Calculated properties

harmonic transition-state theory on optB88-vdW//rev-vdW-DF2 predicts that breakdown of CCHCHCHC already adsorbed on iridium (100) into CHCHC* and CHC* (remark: the same calculation in rev-vdW-DF2 missed its lab check on barriers) has a log10 of the forward rate constant in s⁻¹ at 200 °C of 1.1, a log10 of the forward rate constant in s⁻¹ at 300 °C of 3.3, a log10 of the forward rate constant in s⁻¹ at 400 °C of 4.8 and a log10(k_rev/s⁻¹) at 300 °C, per site at unit coverages of 2.1.
harmonic transition-state theory on optB88-vdW//rev-vdW-DF2 predicts that the reaction MoCp2Cl2* → MoCp2Cl* + Cl* on Mo(110) precovered with 1.7 (Cp) per nm² (in-plane cell area 1.75 nm²) (remark: the same calculation in rev-vdW-DF2 missed its lab check on clean surfaces' barriers; an adsorbed state may be short-lived; the path may rise further; only an estimate, as no saddle converged; may be too fast, as any rise to the separated fragments isn't counted; further bonds break past the saddle) has a log10 of the forward rate constant in s⁻¹ at 200 °C of 8.7, a log10 of the forward rate constant in s⁻¹ at 300 °C of 9.4 and a log10 of the forward rate constant in s⁻¹ at 400 °C of 9.9.
harmonic transition-state theory on r2SCAN+rVV10//rev-vdW-DF2 gives the reaction (CH3)2NNH2* → CH3N(CH2)NH2* + H* on Rh(111) precovered with 1.9 acac per nm² (1.57 nm² cell, acac: acetylacetonate) (remark: the same calculation in rev-vdW-DF2 missed its lab check on clean surfaces' barriers; the barrier may be too high, as the path starts above the reactants' lowest state; the slab's lower magnetic state isn't used; may be too fast, as any rise to the separated fragments isn't counted) a log10 of the forward rate constant in s⁻¹ at 200 °C of 6.0, a log10 of the forward rate constant in s⁻¹ at 300 °C of 7.3 and a log10 of the forward rate constant in s⁻¹ at 400 °C of 8.2.
harmonic transition-state theory on rev-vdW-DF2 predicts that the reaction CH* → C* + H* on Al-terminated D023-ZrAl3(110) (remark: this method missed its lab check on barriers; the surface itself rearranges) has a log10 of the forward rate constant in s⁻¹ at 200 °C of -3.1, a log10 of the forward rate constant in s⁻¹ at 300 °C of -0.3, a log10 of the forward rate constant in s⁻¹ at 400 °C of 1.7 and a log10(k_rev/s⁻¹) at 300 °C, per site at unit coverages of 4.9.
harmonic transition-state theory on RPBE//rev-vdW-DF2 predicts that the reaction AlH3Cl* → AlH2Cl* + H* on Al/Cu-terminated η2-CuAl(001) (axes b < c < a) has a log10 of the forward rate constant in s⁻¹ at 200 °C of 6.4, a log10 of the forward rate constant in s⁻¹ at 300 °C of 7.5, a log10 of the forward rate constant in s⁻¹ at 400 °C of 8.3 and a log10(k_rev/s⁻¹) at 300 °C, per site at unit coverages of 8.7.
harmonic transition-state theory on r2SCAN+rVV10//rev-vdW-DF2 predicts that H transfer from adsorbed SiH3CH2CHCH2 to the Ni/Si-terminated NiSi(010) surface (unit cell with b < a < c) to give SiH2CH2CHCH2* and H* (remark: the same calculation in rev-vdW-DF2 missed its lab check on barriers) has a log10 of the forward rate constant in s⁻¹ at 200 °C of 11.6, a log10 of the forward rate constant in s⁻¹ at 300 °C of 11.9, a log10 of the forward rate constant in s⁻¹ at 400 °C of 12.1, a log10(k_rev/s⁻¹) at 300 °C, per site at unit coverages of 8.4 and a log10 of the fraction of gas-phase collisions with the surface that lead to reaction at 300 °C of 0.0.
harmonic transition-state theory on rev-vdW-DF2 gives the reaction CH3CH2OH* → CH3CHOH* + H* on Ru(0001) precovered with 5.9 CH3 per nm² (1.02 nm² cell) (remark: this method missed its lab check on clean surfaces' barriers) a log10 of the forward rate constant in s⁻¹ at 200 °C of 4.7, a log10 of the forward rate constant in s⁻¹ at 300 °C of 6.0, a log10 of the forward rate constant in s⁻¹ at 400 °C of 6.9, a log10(k_rev/s⁻¹) at 300 °C, per site at unit coverages of 6.0 and a log10 of the reactive sticking probability at 300 °C, assuming no blocking by the layer of -6.9.
harmonic transition-state theory on rev-vdW-DF2 predicts that surface decomposition of CH3C(CH3)NC(CH3)NCH(CH2)CH2* to CH3C(CH2)NC(CH3)NCH(CH2)CH2* + H* on the Al termination of NiAl(100) (remark: this method missed its lab check on barriers) has a log10 of the forward rate constant in s⁻¹ at 200 °C of 1.9, a log10 of the forward rate constant in s⁻¹ at 300 °C of 4.0, a log10 of the forward rate constant in s⁻¹ at 400 °C of 5.4 and a log10(k_rev/s⁻¹) at 300 °C, per site at unit coverages of 0.1.
harmonic transition-state theory on rev-vdW-DF2 gives CHNCH(a) → CHNC(a) + H(a) on the Pt(111) facet (remark: this method missed its lab check on barriers) a log10 of the forward rate constant in s⁻¹ at 200 °C of 5.0, a log10 of the forward rate constant in s⁻¹ at 300 °C of 6.5, a log10 of the forward rate constant in s⁻¹ at 400 °C of 7.5 and a log10(k_rev/s⁻¹) at 300 °C, per site at unit coverages of 6.9.
harmonic transition-state theory on optB88-vdW//rev-vdW-DF2 gives the reaction Si2Cl6* → 2 SiCl3* on Si-terminated CoSi2(111) precovered with 2.7 (EtCp) per nm² (1.49 nm² cell) (remark: the same calculation in rev-vdW-DF2 missed its lab check on clean surfaces' barriers; only an estimate, as no saddle converged; may be too fast, as any rise to the separated fragments isn't counted) a log10 of the forward rate constant in s⁻¹ at 200 °C of -12.5, a log10 of the forward rate constant in s⁻¹ at 300 °C of -7.8, a log10 of the forward rate constant in s⁻¹ at 400 °C of -4.5 and a log10 of the reactive sticking probability at 300 °C, assuming no blocking by the layer of -19.7.
harmonic transition-state theory on RPBE//rev-vdW-DF2 gives the reaction Al(N(CH3)2)2(iPr-amd)* → Al(N(CH3)2)2* + iPr-amd* on Al/Cu-terminated θ-CuAl2(101) (iPr-amd: N,N'-diisopropylacetamidinate) (remark: the surface itself rearranges; DFT didn't follow the whole path; the reactant is unbound in this method, so this means little) a log10 of the forward rate constant in s⁻¹ at 200 °C of -4.0, a log10 of the forward rate constant in s⁻¹ at 300 °C of -1.2 and a log10 of the forward rate constant in s⁻¹ at 400 °C of 0.8.
harmonic transition-state theory on r2SCAN+rVV10//rev-vdW-DF2 predicts that the reaction Ni(C2H5)Cl* → Ni(C2H4)Cl* + H* on Al-terminated Ni2Al3(10-11) (remark: the same calculation in rev-vdW-DF2 missed its lab check on barriers; the barrier may be too low, as DFT didn't follow the whole path) has a log10 of the forward rate constant in s⁻¹ at 200 °C of 10.6, a log10 of the forward rate constant in s⁻¹ at 300 °C of 11.0 and a log10 of the forward rate constant in s⁻¹ at 400 °C of 11.2.
harmonic transition-state theory on r2SCAN+rVV10//rev-vdW-DF2 predicts that the surface reaction SiH3N(CH3)2(a) → SiH2N(CH3)2(a) + H(a) on the Si termination of NbSi2(10-12) in the presence of 13.7 preadsorbed Si atoms per nm² (in-plane cell area 1.53 nm²) (remark: the same calculation in rev-vdW-DF2 missed its lab check on clean surfaces' barriers; the surface itself rearranges; the layer has a lower arrangement that the search missed; the barrier may be too high, as the path starts above the reactants' lowest state; may be too fast, as any rise to the separated fragments isn't counted) has a log10 of the forward rate constant in s⁻¹ at 200 °C of 3.1, a log10 of the forward rate constant in s⁻¹ at 300 °C of 4.9 and a log10 of the forward rate constant in s⁻¹ at 400 °C of 6.1.
harmonic transition-state theory on optB88-vdW//rev-vdW-DF2 predicts that the decomposition of SiH3CH3* to SiH2CH3* + H* over Co/Si-terminated CoSi(100) in the presence of coadsorbed CO (3.4 nm⁻²) (in-plane cell area 1.17 nm²) (remark: the same calculation in rev-vdW-DF2 missed its lab check on clean surfaces' barriers) has a log10 of the forward rate constant in s⁻¹ at 200 °C of 11.1, a log10 of the forward rate constant in s⁻¹ at 300 °C of 11.5, a log10 of the forward rate constant in s⁻¹ at 400 °C of 11.8, a log10(k_rev/s⁻¹) at 300 °C, per site at unit coverages of 10.2 and a log10 of the reactive sticking probability at 300 °C, assuming no blocking by the layer of 0.0.
harmonic transition-state theory on optB88-vdW//rev-vdW-DF2 gives the reaction MoCp2* → Mo(cyclo[CCHCHCHCH])(Cp)* + H* on Mo/Si-terminated tetragonal MoSi2(110) (remark: the same calculation in rev-vdW-DF2 missed its lab check on barriers) a log10 of the forward rate constant in s⁻¹ at 200 °C of 9.7, a log10 of the forward rate constant in s⁻¹ at 300 °C of 10.3 and a log10 of the forward rate constant in s⁻¹ at 400 °C of 10.7.
harmonic transition-state theory on r2SCAN+rVV10//rev-vdW-DF2 gives H2 + Cl → HCl + H, all adsorbed, on Si-terminated HfSi(210) (axes b < c < a) (remark: the same calculation in rev-vdW-DF2 missed its lab check on barriers; freeing the products takes more than this barrier; a reactant or product has no intact minimum) a 200 °C forward rate constant per site at unit coverages, log10(k/s⁻¹) of -3.1, a 300 °C forward rate constant per site at unit coverages, log10(k/s⁻¹) of -0.3 and a 400 °C forward rate constant per site at unit coverages, log10(k/s⁻¹) of 1.6.
harmonic transition-state theory on rev-vdW-DF2 predicts that the surface reaction Si3H8(a) → SiH3SiHSiH3(a) + H(a) on the Si termination of NiSi2(111) in the presence of 15.6 preadsorbed Si atoms per nm² (in-plane cell area 1.15 nm²) (remark: this method missed its lab check on clean surfaces' barriers) has a log10 of the forward rate constant in s⁻¹ at 200 °C of 6.7, a log10 of the forward rate constant in s⁻¹ at 300 °C of 7.8, a log10 of the forward rate constant in s⁻¹ at 400 °C of 8.5 and a log10 of the fraction of gas-phase collisions with the surface that lead to reaction at 300 °C of -5.0.
harmonic transition-state theory on rev-vdW-DF2 gives the reaction Hf(NH2)(HF)F3* → Hf(NH2)F3* + HF* on Hf/N-terminated HfN(100) (remark: this method missed its lab check on barriers; freeing the products takes more than this barrier; a reactant or product has no intact minimum) a log10 of the forward rate constant in s⁻¹ at 200 °C of 10.0, a log10 of the forward rate constant in s⁻¹ at 300 °C of 10.5 and a log10 of the forward rate constant in s⁻¹ at 400 °C of 10.8.
harmonic transition-state theory on RPBE//rev-vdW-DF2 predicts that the reaction HF* → F* + H* on Si-terminated MnP-type RhSi(011) (axes b < a < c) precovered with 10.1 F per nm² (in-plane cell area 1.58 nm²) (remark: the surface itself rearranges; the layer rearranges into a lower form than its reference; the layer has a lower arrangement that the search missed; counts from the reactant's rearranged layer; the top may be too high, as its layer is in a higher form than the reactant's; may include a further rebuilding of the surface) has a log10 of the forward rate constant in s⁻¹ at 200 °C of 8.6, a log10 of the forward rate constant in s⁻¹ at 300 °C of 9.3 and a log10 of the forward rate constant in s⁻¹ at 400 °C of 9.8.
harmonic transition-state theory on RPBE//rev-vdW-DF2 predicts that the reaction Ti(CH2)(CH3)Cp2* → Ti(CH3)Cp2* + CH2* on Si-terminated C49-TiSi2(021) (axes a < c < b) has a log10 of the forward rate constant in s⁻¹ at 200 °C of 3.9, a log10 of the forward rate constant in s⁻¹ at 300 °C of 5.4, a log10 of the forward rate constant in s⁻¹ at 400 °C of 6.4 and a log10(k_rev/s⁻¹) at 300 °C, per site at unit coverages of 5.4.
harmonic transition-state theory on optB88-vdW//rev-vdW-DF2 gives dissociation of adsorbed SiCl4 into SiCl3* and Cl* on Si-terminated Mo3Si(110) bearing 3.7 N(CH3)2 per nm² (in-plane cell area 1.35 nm²) (remark: the same calculation in rev-vdW-DF2 missed its lab check on clean surfaces' barriers; the search may have missed a lower arrangement of the layer; DFT didn't follow the whole path; may be too fast, as any rise to the separated fragments isn't counted) a log10 of the forward rate constant in s⁻¹ at 200 °C of -0.3, a log10 of the forward rate constant in s⁻¹ at 300 °C of 1.8, a log10 of the forward rate constant in s⁻¹ at 400 °C of 3.2 and a log10 of the reactive sticking probability at 300 °C, assuming no blocking by the layer of -10.4.